Simulation summary

amorphous SiO2 with 4.1 OH per nm², reaction [C2H3O2]* + HfCp(OMe)3 → OMe* + [C2H3O2]Hf(C5H5)(OMe)2 (HfCp(OMe)3 = (cyclopentadienyl)trimethoxohafnium) at a full inhibitor layer of acetic acid (bound by AcOH + OH* → C2H3O2* + H2O; 3.4 per nm²), 1.45 nm² cell
functional: ωB97M-V//r2SCAN+rVV10
remark: not checked against measurements; one patch of a glass that a learned potential made; the slab has a lower form
transition-state energy (relative to the separated reactants): -0.23 eV
activation barrier (from the adsorbed state): 0.70 eV
reaction energy (from the separated reactants to the adsorbed products): -1.45 eV
reaction energy (from the separated reactants to the separated products): -0.38 eV

clean (0001) facet of Ru, reaction [C2H3O2]* + MoO2Cl2 → Cl* + [C2H3O2]MoO2Cl* at a full inhibitor layer of acetic acid (bound by AcOH → C2H3O2* + ½ H2; 7.6 per nm²), less one molecule per cell,, cell footprint 1.57 nm²
functional: rev-vdW-DF2//r2SCAN+rVV10
remark: not checked against measurements; the top may be a constrained point on the way into the layer
transition-state energy (relative to the separated reactants): -0.38 eV